crystal & case & functional & remark & Fermi-level-referenced Si 2p binding energy (calibrated with one measured line) [eV] \\
\hline
amorphous SiO2 between Pt(111) electrodes & mean line of the regular Si atoms 3 to 5.5 Å from the metal in the amorphous SiO2 in a stack & LAK ΔSCF on r²SCAN geometries & one small model of the interface; the stack has a lower, rebuilt form; the oxide's binding energies are probably too high & 102.91 \\
a-HfO$_{2}$/a-SiO$_{2}$ MIM structure (TiN(001) electrodes, added O dose of 1.7 × 10¹⁴ atoms/cm²) & Si atom (bonded to 3 O at 1.66 to 1.69 Å and 1 Ti at 2.87 Å; 1.1 Å from the defect's centre; 3.0 Å into the amorphous SiO2 from the electrode's outer plane) at an O vacancy (2.0 Å into the amorphous SiO2 from the electrode's outer plane) in a stack & r²SCAN ΔSCF & atoms' shifts narrowly missed their lab check; one small model of the interface; the stack has a lower, rebuilt form; the oxide's binding energies are probably too high & 101.20 \\